First-principles data

Task: estimate the B3LYP-D4/C-PCM result for the third transition state in the aqueous cleavage of the Si-O bond of Si(OH)2F-OSi(OH)3 (a cluster model of SiO2) by HF with HCl (3 further explicit waters, etchant at 1 mol/L, its parts already together, associative path; at this point: Si-O breaks).
Answer: Si-O bond distance (bond to the leaving group) 2.150 Å and imaginary frequency magnitude 87 cm^-1

Task: estimate the rev-vdW-DF2 result for Al adatom layer on the (111) face of iridium (1.03 nm² surface supercell) (remark: not checked against measurements).
Answer: mean formation energy per adsorbate under Al-rich conditions (μ_Al of the bulk solid) at 13.6 nm⁻² -1.11 eV and mean formation energy per adsorbate under Al-rich conditions (μ_Al of the bulk solid) at 15.5 nm⁻² -0.99 eV